First-principles data

With r²SCAN+rVV10, we obtain for Na adatom on free-standing graphene with a F-passivated six-atom pore (one ring missing), one F on each of the 6 rim atoms (at the site where it adsorbs) a Bader charge of Na of 0.92 e, a Hirshfeld moment of Na of 0.00 μB, a net spin moment of 0 μB and a shortest Na-F distance of 2.06 Å.